Simulation summary

[PBEsol] β-germanium nitride (P63/m, #176), (0001) slab, 6.2 Å film: specific surface energy = 2.1 J m⁻²
[MACE-MPA-0 (machine-learned potential)] As2 Fe2 Rb1 (I4/mmm, #139), (101) slab, 3.6 Å film: specific surface energy = 0.8 J m⁻²
[r2SCAN] Ti3CN2 (Cmmm), (010) surface, 12.7 Å film: specific surface energy = 1.6 J m⁻²
[MACE-MPA-0 (machine-learned potential)] rhombohedral sodium niobate (R3c, #161), (11-20) slab, 8.1 Å film: specific surface energy = 0.8 J m⁻²
[LDA] silica (I-4, #82), (110) slab, 18.5 Å film: specific surface energy = 1.8 J m⁻²; vs expt.: SiO2 (phase not stated): mean surface energy = 0.287 J/m² (surface free energy in vacuo)
[PBEsol] Nb1 O4 Ti1 (Cmmm, #65), (010) slab, 10.1 Å film: specific surface energy = 0.6 J m⁻²
[AM05] corundum-type gallium oxide, (0001) slab, 4.5 Å film (remark: doubtful: it includes the strain energy of another functional's geometry): specific surface energy = 1.2 J m⁻²
[PET-OMat-S (machine-learned potential)] TaCr2 (P63/mmc), (10-10) surface, 8.4 Å film: specific surface energy = 3.1 J m⁻²